Relaxed structures from a DFT study of interstitial Cu at the 90° Shockley partial in Ge (Fd-3m)

They can include metastable forms and reference structures, such as a clean host or a free molecule. Learned potentials proposed many of the starting structures, and made any amorphous part.

The defect in the dipole's cell (CuGe576, charge +1), relaxed in r2SCAN:
577
Lattice="19.6666 -19.7399 -0.006 21.9507 19.7399 -0.0039 0 0 16.0607" pbc="T T T"
Ge 24.11 -13.566 0.035
Ge 17.208 -13.548 0.027
Ge 19.516 -12.732 0.025
Ge 26.377 -12.697 0.029
Ge 12.465 -10.266 0.019
Ge 7.797 -6.941 0.043
Ge 10.129 -6.037 0.041
Ge 33.198 -3.044 0.047
Ge 32.126 3.559 0.018
Ge 32.099 6.075 0.019
Ge 34.43 6.973 0.025
Ge 27.425 9.439 0
Ge 29.756 10.296 0.018
Ge 15.831 12.706 0.01
Ge 22.709 12.738 0.024
Ge 18.105 13.56 0.016
Ge 25.021 13.56 0.036
Ge 21.942 -16.861 0.081
Ge 17.323 -16.007 0.057
Ge 10.115 -3.516 0.066
Ge 5.271 -2.873 0.101
Ge 39.686 -0.415 0.117
Ge 37.367 0.438 0.132
Ge 36.976 2.894 0.053
Ge 9.044 3.025 0.113
Ge 4.545 3.721 0.091
Ge 18.008 16.01 0.054
Ge 24.916 16.021 0.074
Ge 20.278 16.857 0.066
Ge 2.578 0.416 0.174
Ge 4.934 -0.414 0.253
Ge 32.807 -0.659 0.392
Ge 9.485 0.647 0.546
Ge 30.503 -0.654 1.399
Ge 11.859 0.666 1.496
Ge 29.892 -2.997 1.841
Ge 16.444 -0.412 1.773
Ge 18.806 0.414 1.846
Ge 29.777 -10.231 1.938
Ge 32.074 -7.068 1.929
Ge 27.527 -6.176 1.933
Ge 20.77 -3.703 1.919
Ge 27.574 -3.731 1.914
Ge 13.726 -3.624 1.899
Ge 16.128 -2.86 1.9
Ge 23.109 -2.873 1.922
Ge 23.524 -0.434 1.936
Ge 19.107 2.866 1.902
Ge 12.31 3.046 1.866
Ge 28.573 3.59 1.932
Ge 21.445 3.702 1.921
Ge 14.622 3.757 1.883
Ge 14.68 6.197 1.922
Ge 16.98 7.002 1.945
Ge 10.125 7.095 1.938
Ge 12.427 10.252 1.942
Ge 20.671 -13.565 2.041
Ge 13.71 -13.546 2.037
Ge 16.029 -12.722 2.029
Ge 22.964 -12.738 2.037
Ge 15.986 -10.253 1.999
Ge 22.92 -10.282 1.996
Ge 11.3 -9.407 2.028
Ge 18.312 -9.447 1.991
Ge 25.212 -9.44 1.986
Ge 18.335 -6.983 1.955
Ge 25.226 -6.995 1.955
Ge 11.305 -6.901 2.035
Ge 20.665 -6.167 1.952
Ge 34.353 -6.237 2.021
Ge 13.664 -6.107 1.955
Ge 25.981 0.362 1.971
Ge 26.164 2.831 1.967
Ge 33.464 2.84 2.029
Ge 35.765 3.726 2.045
Ge 28.59 6.094 1.976
Ge 7.855 6.249 2.048
Ge 21.55 6.165 1.951
Ge 30.933 6.946 2.02
Ge 23.884 6.984 1.965
Ge 16.997 9.448 1.978
Ge 30.93 9.449 2.023
Ge 23.913 9.452 1.995
Ge 19.291 10.281 1.989
Ge 26.242 10.27 2.004
Ge 19.25 12.736 2.023
Ge 26.213 12.746 2.038
Ge 21.544 13.565 2.037
Ge 18.492 -16.848 2.08
Ge 20.783 -16.022 2.082
Ge 6.585 -6.147 2.057
Ge 34.29 -3.804 2.071
Ge 6.503 -3.673 2.096
Ge 36.527 -2.895 2.058
Ge 8.822 -2.77 2.112
Ge 36.317 -0.427 2.146
Ge 5.692 2.89 2.11
Ge 7.914 3.819 2.108
Ge 21.436 16.023 2.074
Ge 23.728 16.851 2.091
Ge 1.471 -0.425 2.182
Ge 34.026 0.412 2.19
Ge 40.739 0.426 2.154
Ge 6.047 0.438 2.286
Ge 8.428 -0.328 2.481
Ge 12.928 -0.311 3.578
Ge 30.58 0.412 3.631
Ge 15.326 0.427 3.756
Ge 28.633 -9.449 3.947
Ge 28.625 -7.029 3.938
Ge 30.93 -6.278 3.926
Ge 30.911 -3.859 3.883
Ge 24.134 -3.771 3.94
Ge 17.277 -3.693 3.914
Ge 19.635 -2.876 3.92
Ge 12.556 -2.76 3.898
Ge 19.922 -0.424 3.855
Ge 22.278 0.419 3.872
Ge 29.919 2.819 3.895
Ge 15.674 2.873 3.881
Ge 22.58 2.872 3.923
Ge 17.993 3.697 3.91
Ge 24.948 3.69 3.932
Ge 11.262 3.929 3.898
Ge 18.095 6.157 3.947
Ge 11.265 6.33 3.934
Ge 13.578 7.039 3.932
Ge 13.575 9.46 3.946
Ge 17.193 -13.558 4.047
Ge 19.503 -12.747 4.044
Ge 26.378 -12.697 4.044
Ge 19.456 -10.288 4.006
Ge 26.341 -10.263 3.998
Ge 12.486 -10.234 4.035
Ge 21.763 -9.475 4
Ge 14.819 -9.421 4.004
Ge 21.773 -7.023 3.967
Ge 14.833 -6.945 3.967
Ge 17.183 -6.157 3.958
Ge 24.078 -6.212 3.964
Ge 26.441 -3.014 3.954
Ge 33.118 -2.92 4.041
Ge 32.241 3.683 4.026
Ge 25.045 6.159 3.965
Ge 32.159 6.158 4.03
Ge 20.408 6.99 3.961
Ge 27.399 6.959 3.965
Ge 34.474 7.022 4.04
Ge 27.424 9.448 4.005
Ge 20.436 9.451 3.993
Ge 15.864 10.272 3.99
Ge 22.748 10.275 4.005
Ge 29.759 10.294 4.033
Ge 15.826 12.708 4.029
Ge 22.711 12.738 4.039
Ge 18.098 13.564 4.034
Ge 25.023 13.559 4.05
Ge 21.943 -16.861 4.1
Ge 17.305 -16.019 4.081
Ge 24.111 -13.566 4.051
Ge 7.8 -6.943 4.059
Ge 10.131 -6.038 4.056
Ge 10.117 -3.517 4.081
Ge 5.273 -2.874 4.117
Ge 26.822 -0.619 4.138
Ge 36.947 2.894 4.082
Ge 9.044 3.025 4.128
Ge 4.546 3.722 4.107
Ge 18.001 16.017 4.068
Ge 24.918 16.021 4.091
Ge 20.272 16.861 4.091
Ge 32.864 -0.445 4.154
Ge 39.629 -0.418 4.177
Ge 2.586 0.418 4.195
Ge 37.271 0.431 4.206
Ge 4.94 -0.414 4.27
Ge 9.488 0.647 4.56
Ge 29.145 -0.701 5.259
Ge 11.863 0.666 5.511
Ge 29.753 -3.038 5.84
Ge 16.445 -0.414 5.789
Ge 32.069 -7.077 5.93
Ge 27.503 -3.897 5.949
Ge 20.739 -3.718 5.941
Ge 13.725 -3.626 5.915
Ge 16.127 -2.862 5.916
Ge 23.063 -2.89 5.944
Ge 23.273 -0.432 5.919
Ge 18.806 0.412 5.861
Ge 25.584 0.409 5.945
Ge 26.088 2.836 5.927
Ge 19.105 2.864 5.915
Ge 12.312 3.046 5.88
Ge 28.535 3.577 5.876
Ge 21.441 3.701 5.93
Ge 14.624 3.756 5.897
Ge 28.571 6.085 5.947
Ge 14.681 6.196 5.935
Ge 12.426 10.244 5.95
Ge 15.976 -10.264 6.019
Ge 22.9 -10.308 6.014
Ge 29.774 -10.23 5.954
Ge 18.303 -9.458 6.01
Ge 25.189 -9.482 6.007
Ge 11.295 -9.413 6.046
Ge 25.18 -7.051 5.977
Ge 18.322 -6.994 5.974
Ge 27.482 -6.301 5.965
Ge 20.648 -6.179 5.971
Ge 34.328 -6.202 6.014
Ge 13.662 -6.11 5.971
Ge 34.251 -3.753 6.044
Ge 21.551 6.164 5.964
Ge 30.922 6.93 6.031
Ge 16.981 6.999 5.958
Ge 23.883 6.985 5.974
Ge 10.125 7.096 5.954
Ge 16.998 9.446 5.99
Ge 30.924 9.438 6.042
Ge 23.913 9.452 6.007
Ge 19.291 10.282 6.003
Ge 26.242 10.27 6.015
Ge 19.25 12.738 6.037
Ge 18.485 -16.853 6.099
Ge 20.776 -16.029 6.099
Ge 13.691 -13.555 6.063
Ge 20.662 -13.576 6.059
Ge 22.954 -12.756 6.054
Ge 16.016 -12.735 6.053
Ge 11.303 -6.906 6.053
Ge 6.587 -6.148 6.072
Ge 6.506 -3.673 6.111
Ge 36.507 -2.908 6.081
Ge 8.824 -2.77 6.128
Ge 5.694 2.89 6.126
Ge 33.412 2.871 6.088
Ge 35.743 3.713 6.088
Ge 7.916 3.818 6.124
Ge 7.855 6.249 6.064
Ge 26.215 12.745 6.051
Ge 21.544 13.563 6.051
Ge 21.435 16.02 6.091
Ge 23.727 16.85 6.105
Ge 36.128 -0.466 6.215
Ge 1.473 -0.426 6.194
Ge 40.742 0.424 6.175
Ge 6.051 0.438 6.302
Ge 33.723 0.413 6.296
Cu 31.322 -0.206 6.408
Ge 8.432 -0.328 6.497
Ge 12.931 -0.312 7.594
Ge 29.045 0.337 7.629
Ge 15.328 0.427 7.774
Ge 30.91 -6.299 7.91
Ge 30.89 -3.882 7.878
Ge 17.263 -3.703 7.935
Ge 19.617 -2.883 7.946
Ge 26.479 -2.91 7.925
Ge 12.556 -2.76 7.915
Ge 19.879 -0.426 7.898
Ge 26.692 -0.443 7.913
Ge 22.213 0.424 7.932
Ge 29.623 2.763 7.923
Ge 15.675 2.873 7.897
Ge 22.568 2.873 7.938
Ge 17.994 3.695 7.926
Ge 24.94 3.694 7.94
Ge 11.266 3.93 7.913
Ge 11.268 6.331 7.949
Ge 13.58 7.04 7.946
Ge 19.458 -10.285 8.024
Ge 26.335 -10.276 8.018
Ge 21.767 -9.465 8.017
Ge 28.631 -9.477 7.976
Ge 14.795 -9.448 8.022
Ge 28.616 -7.067 7.971
Ge 14.817 -6.964 7.985
Ge 21.781 -7.007 7.985
Ge 17.168 -6.17 7.977
Ge 24.087 -6.18 7.979
Ge 24.169 -3.723 7.954
Ge 18.096 6.155 7.961
Ge 25.041 6.161 7.977
Ge 27.4 6.948 7.967
Ge 20.408 6.989 7.974
Ge 27.423 9.44 8.012
Ge 13.575 9.461 7.958
Ge 20.436 9.45 8.005
Ge 15.861 10.282 7.992
Ge 22.749 10.274 8.018
Ge 29.756 10.291 8.049
Ge 15.817 12.724 8.022
Ge 18.095 13.563 8.048
Ge 21.942 -16.865 8.115
Ge 17.301 -16.022 8.101
Ge 17.192 -13.561 8.066
Ge 24.107 -13.573 8.068
Ge 19.502 -12.746 8.061
Ge 26.375 -12.707 8.062
Ge 12.455 -10.277 8.053
Ge 7.799 -6.945 8.074
Ge 10.13 -6.039 8.073
Ge 10.118 -3.518 8.096
Ge 33.128 -3.002 8.089
Ge 5.274 -2.874 8.131
Ge 36.943 2.888 8.104
Ge 9.048 3.025 8.143
Ge 32.079 3.538 8.068
Ge 4.545 3.717 8.123
Ge 32.075 6.061 8.057
Ge 34.413 6.959 8.062
Ge 22.712 12.736 8.053
Ge 25.024 13.558 8.063
Ge 17.992 16.016 8.094
Ge 24.919 16.02 8.104
Ge 20.263 16.859 8.1
Ge 39.596 -0.421 8.165
Ge 2.585 0.414 8.209
Ge 37.223 0.42 8.209
Ge 4.941 -0.415 8.284
Ge 32.561 -0.647 8.496
Ge 9.494 0.647 8.576
Ge 30.216 -0.689 9.518
Ge 11.87 0.667 9.528
Ge 16.431 -0.414 9.817
Ge 32.065 -7.071 9.934
Ge 27.538 -3.781 9.935
Ge 13.721 -3.629 9.934
Ge 29.842 -3.069 9.894
Ge 16.12 -2.864 9.937
Ge 23.33 -0.421 9.929
Ge 18.784 0.415 9.9
Ge 25.665 0.421 9.938
Ge 19.102 2.866 9.934
Ge 12.315 3.048 9.897
Ge 28.466 3.644 9.941
Ge 14.628 3.757 9.915
Ge 15.971 -10.272 10.034
Ge 22.912 -10.292 10.028
Ge 29.778 -10.244 9.978
Ge 18.299 -9.46 10.025
Ge 25.202 -9.456 10.02
Ge 18.322 -6.995 9.99
Ge 25.208 -7.015 9.987
Ge 20.649 -6.175 9.987
Ge 27.505 -6.216 9.965
Ge 34.342 -6.241 10.037
Ge 13.658 -6.114 9.988
Ge 20.748 -3.714 9.957
Ge 23.075 -2.876 9.958
Ge 26.063 2.864 9.958
Ge 21.44 3.704 9.951
Ge 28.545 6.126 9.987
Ge 14.683 6.197 9.951
Ge 21.55 6.166 9.98
Ge 16.983 7.001 9.97
Ge 23.882 6.987 9.99
Ge 10.128 7.086 9.973
Ge 16.997 9.449 9.997
Ge 23.912 9.452 10.022
Ge 12.424 10.248 9.958
Ge 19.293 10.278 10.018
Ge 26.243 10.266 10.026
Ge 18.488 -16.854 10.112
Ge 20.779 -16.027 10.113
Ge 13.677 -13.578 10.077
Ge 20.667 -13.571 10.073
Ge 16.002 -12.744 10.066
Ge 22.959 -12.745 10.069
Ge 11.289 -9.419 10.063
Ge 11.3 -6.91 10.069
Ge 6.586 -6.149 10.086
Ge 34.275 -3.81 10.082
Ge 6.506 -3.674 10.125
Ge 36.502 -2.888 10.097
Ge 8.825 -2.771 10.142
Ge 33.382 2.809 10.099
Ge 5.696 2.887 10.14
Ge 35.709 3.689 10.097
Ge 7.917 3.816 10.139
Ge 7.856 6.245 10.08
Ge 30.905 6.926 10.057
Ge 30.92 9.435 10.059
Ge 19.249 12.734 10.051
Ge 26.215 12.742 10.063
Ge 21.543 13.56 10.064
Ge 21.434 16.019 10.101
Ge 23.726 16.846 10.117
Ge 1.46 -0.43 10.199
Ge 36.117 -0.438 10.239
Ge 40.722 0.419 10.17
Ge 6.057 0.437 10.313
Ge 33.728 0.36 10.381
Ge 8.435 -0.329 10.509
Ge 12.93 -0.311 11.617
Ge 29.222 0.331 11.619
Ge 15.328 0.428 11.803
Ge 30.935 -6.329 11.946
Ge 30.939 -3.928 11.912
Ge 26.516 -2.88 11.942
Ge 12.554 -2.76 11.932
Ge 19.909 -0.423 11.914
Ge 26.845 -0.432 11.871
Ge 22.254 0.425 11.945
Ge 29.649 2.772 11.926
Ge 15.678 2.875 11.918
Ge 17.999 3.698 11.948
Ge 11.264 3.926 11.931
Ge 19.463 -10.28 12.037
Ge 26.339 -10.267 12.03
Ge 21.774 -9.456 12.03
Ge 28.628 -9.456 11.983
Ge 14.796 -9.447 12.037
Ge 14.82 -6.963 12
Ge 21.796 -6.996 11.997
Ge 28.622 -7.038 11.971
Ge 17.172 -6.167 11.992
Ge 24.105 -6.161 11.99
Ge 17.27 -3.7 11.951
Ge 24.2 -3.703 11.961
Ge 19.627 -2.878 11.96
Ge 22.567 2.877 11.962
Ge 24.927 3.705 11.972
Ge 18.097 6.159 11.979
Ge 25.034 6.17 12.001
Ge 11.268 6.326 11.969
Ge 13.578 7.043 11.96
Ge 20.413 6.984 11.996
Ge 27.385 6.975 12.001
Ge 20.438 9.446 12.024
Ge 13.574 9.465 11.971
Ge 27.416 9.456 12.037
Ge 15.868 10.264 12.01
Ge 22.751 10.267 12.038
Ge 15.83 12.696 12.043
Ge 21.948 -16.862 12.125
Ge 17.3 -16.02 12.108
Ge 17.193 -13.559 12.076
Ge 24.112 -13.567 12.081
Ge 19.504 -12.741 12.073
Ge 26.378 -12.7 12.075
Ge 12.457 -10.277 12.068
Ge 7.797 -6.944 12.09
Ge 10.128 -6.039 12.088
Ge 10.115 -3.517 12.113
Ge 33.16 -3.02 12.106
Ge 5.273 -2.876 12.143
Ge 36.943 2.88 12.111
Ge 32.092 3.534 12.082
Ge 4.549 3.721 12.135
Ge 32.082 6.057 12.072
Ge 34.415 6.959 12.076
Ge 29.753 10.294 12.066
Ge 22.712 12.731 12.068
Ge 18.098 13.565 12.06
Ge 25.025 13.551 12.078
Ge 17.998 16.019 12.099
Ge 24.92 16.014 12.117
Ge 20.269 16.859 12.113
Ge 39.616 -0.419 12.183
Ge 2.592 0.416 12.207
Ge 37.255 0.415 12.219
Ge 9.045 3.024 12.159
Ge 4.942 -0.416 12.29
Ge 32.71 -0.636 12.483
Ge 9.486 0.646 12.593
Ge 30.353 -0.659 13.507
Ge 11.858 0.666 13.545
Ge 16.456 -0.413 13.838
Ge 27.587 -3.757 13.945
Ge 13.725 -3.626 13.948
Ge 29.897 -3.035 13.896
Ge 23.411 -0.415 13.932
Ge 18.825 0.413 13.924
Ge 25.773 0.419 13.919
Ge 12.312 3.045 13.913
Ge 28.49 3.648 13.945
Ge 14.623 3.762 13.929
Ge 15.977 -10.267 14.047
Ge 22.921 -10.282 14.041
Ge 29.775 -10.23 13.988
Ge 18.306 -9.453 14.039
Ge 25.211 -9.442 14.033
Ge 32.081 -7.089 13.967
Ge 18.332 -6.989 14.002
Ge 25.226 -6.997 13.999
Ge 20.662 -6.166 14
Ge 27.526 -6.195 13.976
Ge 13.661 -6.111 14.002
Ge 20.768 -3.704 13.968
Ge 16.127 -2.861 13.951
Ge 23.101 -2.865 13.967
Ge 19.113 2.866 13.958
Ge 26.092 2.868 13.969
Ge 21.453 3.695 13.984
Ge 28.556 6.128 13.999
Ge 14.68 6.203 13.966
Ge 21.554 6.159 14.006
Ge 16.982 7.002 13.99
Ge 23.889 6.975 14.025
Ge 10.124 7.096 13.986
Ge 16.998 9.448 14.02
Ge 23.914 9.445 14.048
Ge 12.429 10.237 13.983
Ge 19.292 10.28 14.032
Ge 18.5 -16.848 14.118
Ge 20.787 -16.02 14.122
Ge 13.686 -13.575 14.088
Ge 20.675 -13.564 14.084
Ge 16.01 -12.739 14.078
Ge 22.966 -12.736 14.081
Ge 11.292 -9.414 14.076
Ge 11.302 -6.906 14.082
Ge 34.357 -6.257 14.051
Ge 6.583 -6.147 14.102
Ge 34.307 -3.831 14.09
Ge 6.502 -3.673 14.141
Ge 36.526 -2.891 14.112
Ge 33.407 2.79 14.11
Ge 35.724 3.692 14.106
Ge 7.854 6.248 14.095
Ge 30.913 6.933 14.067
Ge 30.924 9.44 14.072
Ge 26.242 10.265 14.056
Ge 19.251 12.735 14.063
Ge 26.212 12.741 14.087
Ge 21.546 13.561 14.078
Ge 21.438 16.017 14.114
Ge 23.73 16.847 14.129
Ge 8.821 -2.77 14.158
Ge 1.488 -0.427 14.204
Ge 40.77 0.428 14.167
Ge 5.692 2.889 14.155
Ge 7.914 3.818 14.154
Ge 36.182 -0.434 14.259
Ge 6.044 0.437 14.329
Ge 33.81 0.342 14.396
Ge 8.425 -0.329 14.526
Ge 12.925 -0.311 15.626
Ge 29.329 0.349 15.605
Ge 15.321 0.43 15.805
Ge 30.954 -3.911 15.927
Ge 26.539 -2.872 15.948
Ge 12.554 -2.76 15.945
Ge 19.972 -0.425 15.939
Ge 26.945 -0.433 15.885
Ge 29.692 2.79 15.926
Ge 15.673 2.876 15.928
Ge 11.263 3.93 15.944
Ge 26.341 -10.264 16.044
Ge 14.804 -9.439 16.049
Ge 21.782 -9.449 16.044
Ge 28.629 -9.448 15.998
Ge 14.826 -6.956 16.013
Ge 21.806 -6.989 16.01
Ge 28.626 -7.028 15.988
Ge 30.938 -6.315 15.963
Ge 17.179 -6.162 16.004
Ge 24.116 -6.154 16.003
Ge 17.279 -3.696 15.963
Ge 24.218 -3.695 15.972
Ge 19.64 -2.874 15.971
Ge 22.358 0.407 15.98
Ge 22.603 2.865 15.991
Ge 17.992 3.7 15.96
Ge 24.978 3.664 16.014
Ge 25.055 6.142 16.031
Ge 18.094 6.159 15.995
Ge 11.266 6.331 15.98
Ge 27.408 6.946 16.032
Ge 13.578 7.043 15.98
Ge 20.407 6.991 16.009
Ge 13.576 9.464 15.997
Ge 20.435 9.451 16.038
Ge 15.867 10.271 16.034
Ge 19.472 -10.272 16.05
Ge 22.747 10.275 16.053
